LaAuSn(110) (F-43m, cubic), 7.3 Å film / GGA-PBEsol / surface energy 1.2 J/m2
Y6Ga2Al(10-10) (P-62m, hexagonal), 6.7 Å film / BEEF-vdW (remark: doubtful: it includes the strain energy of another functional's geometry) / surface energy 1.1 J/m2
Fe6SiGe2(10-10) (P-62m, hexagonal), 11.2 Å film / GGA-PBEsol / surface energy 2.1 J/m2
Ag2Nb3Se6Te(010) (Amm2, orthorhombic), 15.2 Å film / BEEF-vdW (remark: doubtful: it includes the strain energy of another functional's geometry) / surface energy 0.8 J/m2
SrInAlGe2(11-20) (P3m1, trigonal), 4.4 Å film / PET-MAD-S 1.6 (machine-learned potential) / surface energy 0.7 J/m2
Ca3Ag2Zn(101) (P4/mmm, tetragonal), 3.4 Å film / HSE (remark: doubtful: it includes the strain energy of another functional's geometry) / surface energy 0.8 J/m2
TaWCr2(110) (Fm-3m, cubic), 4.3 Å film / rev-vdW-DF2 (remark: doubtful: it includes the strain energy of another functional's geometry) / surface energy 3.2 J/m2
Zr2Ge (P4/nmm), (100) surface, 9.8 Å film / HSE (remark: doubtful: it includes the strain energy of another functional's geometry) / surface energy 1.9 J/m2
Pt2Pd (I4/mmm), (110) surface, 5.9 Å film / SevenNet-0 (machine-learned potential) / surface energy 1.8 J/m2
Ga3NP2(100) (I-4m2, tetragonal), 7.3 Å film / PBEsol+D3 (remark: doubtful: it includes the strain energy of another functional's geometry) / surface energy 1.1 J/m2
stannite CuZn2InS4(100), 10.8 Å film / GGA-PBEsol / surface energy 1.0 J/m2
Hf4InGaN2 (P-6m2), (11-20) surface, 6.4 Å film / r²SCAN / surface energy 1.9 J/m2
Pt2Ag3(101) (I4/mmm, tetragonal), 11.0 Å film / HSE12 (remark: doubtful: it includes the strain energy of another functional's geometry) / surface energy 1.1 J/m2
Ti2MoNi(110) (P4/mmm, tetragonal), 8.7 Å film / GGA-PBEsol / surface energy 2.3 J/m2
Sr4Mg3Zn2(110) (C2/m, monoclinic), 4.3 Å film / r²SCAN / surface energy 0.6 J/m2
wolframite-type gallium orthotantalate(001), 5.0 Å film / HSE / surface energy 1.3 J/m2
ScZrN2 (R-3m), (11-20) surface, 8.0 Å film / GGA-PBEsol / surface energy 3.0 J/m2
Cu8Al(110) (I4/mmm, tetragonal), 10.8 Å film / EAM (force field) / surface energy 1.4 J/m2
ZrIn2 (I41/amd), (001) surface, 20.3 Å film / GGA-PBEsol / surface energy 1.2 J/m2
Hf2NiZnN(100) (P4/nmm, tetragonal), 6.8 Å film / GGA-PBEsol / surface energy 1.9 J/m2
Co2C (dicobalt carbide) (Pnnm, orthorhombic), (001) surface plane, 4.3 Å film / PET-OMat-S (machine-learned potential) / surface energy 2.5 J/m2
Pd2NiTe6(010) (C2/m, monoclinic), 6.0 Å film / r²SCAN / surface energy 0.5 J/m2
Pt2AuCu(11-20) (R-3m, rhombohedral), 12.4 Å film / PET-OMAD-S (machine-learned potential) / surface energy 1.9 J/m2
AgAl(100) (C2/m, monoclinic), 12.2 Å film / GGA-PBEsol / surface energy 1.3 J/m2
Y3Pd2Ga3Ge(10-10) (P-62m, hexagonal), 12.7 Å film / SCAN+rVV10 (remark: doubtful: it includes the strain energy of another functional's geometry) / surface energy 1.6 J/m2
YCuP(11-20) (P-6m2, hexagonal), 7.8 Å film / r2SCAN+SOC / surface energy 1.6 J/m2
La5CoAu2(100) (Pbam, orthorhombic), 9.0 Å film / GGA-PBEsol / surface energy 0.7 J/m2
AgZnGaSe3(010) (Cm, monoclinic), 8.0 Å film / PBEsol+D3(BJ) (remark: doubtful: it includes the strain energy of another functional's geometry) / surface energy 0.6 J/m2
CuGeNO(110) (Pmc2_1, orthorhombic), 8.4 Å film / GGA-PBEsol / surface energy 1.3 J/m2
NiSn4(100) (P4/nbm, tetragonal), 9.4 Å film / GGA-PBEsol / surface energy 0.8 J/m2
Ti3PdAl2 (Cmmm), (100) surface, 5.7 Å film / EAM (force field) / surface energy 1.2 J/m2
SnHgS2(11-20) (P-3m1, trigonal), 3.6 Å film / r²SCAN / surface energy 0.2 J/m2